At the HSE06 level, the beta-N4Si3(0001) surface (P63/m) (7.3 Å slab) shows an electron affinity of 3.42 eV. When N4Si3 (amorphous) is measured, the electron affinity is 2.1 eV.
At the HSE06 level, a 2D sheet of BiSbSeTe2 (R3m) (number of layers: 2) (remark: doubtful) shows an electron affinity of 4.52 eV.
At the LDA level, the (11-20) surface of Pb2TeS (R-3m) (8.9 Å film) shows an electron affinity of 3.91 eV.
At the HSE06 level, a substitutional arsenic atom (As_C) in a sheet of C (1 of 32 replaced) (remark: doubtful) shows an electron affinity of 3.85 eV.
According to HSE06@PBE, the wurtzite MgSe(11-20) surface (6.3 Å slab) has an electron affinity of 2.97 eV.
According to PBEsol, the (010) surface of SnGeSi4 (Imm2) (6.0 Å film, hydrogen-capped) has an electron affinity of 3.26 eV.
At the revPBE+D3(BJ) level, the Ag2BrCl3Li2(11-20) surface (R3m) (5.7 Å slab) shows an electron affinity of 2.51 eV.
At the PBEsol level, the InN4Sc3(11-20) surface (R-3m) (6.4 Å slab) shows an electron affinity of 3.06 eV.
According to rVV10, the CuPt-ordered AlInP2(11-20) surface (16.2 Å slab) has an electron affinity of 4.22 eV.
According to PBE+D3(BJ), the Ag2AlInSe4(100) surface (I-4) (12.0 Å slab) has an electron affinity of 5.29 eV.
According to PBE0@PBE, the (100) surface of HfO2 (P42/nmc) (8.8 Å film) has an electron affinity of 0.95 eV. In experiments on HfO2 (phase not stated), the electron affinity is 2.7 eV.
At the r2SCAN level, a (001)-oriented film of GeO2 (approximately 7 Å thick) shows an electron affinity of 6.27 eV.
According to vdW-DF2, the STeZn2(11-20) surface (P3m1) (4.0 Å slab) has an electron affinity of 3.26 eV.
According to r2SCAN+D3(BJ), a 2D sheet of Ga4S3Se (Cm) (number of layers: 2) (remark: doubtful) has an electron affinity of 3.74 eV.
According to AM05, the CuNbO3(100) surface (C2/m) (10.2 Å slab) has an electron affinity of 4.16 eV.
According to PBE+D3, a sheet of BiSbSe3 (R3m) (1 layer) (remark: doubtful) has an electron affinity of 4.88 eV.